Simulation summary

Calculations on a surface Co atom (bonded to 9 Co, and to O of the adsorbate; 0.2 Å above the adsorbate-free surface's top heavy atom) beside intact adsorbed EtOH on pristine Co(0001) (θ = 1.19 nm⁻²) with PBEsol ΔSCF on r2SCAN+rVV10 geometries (remark: about the mean of a spin-split line) yield a core-level Co 2p3/2 binding-energy shift (relative to the substrate's own line) of -0.14 eV.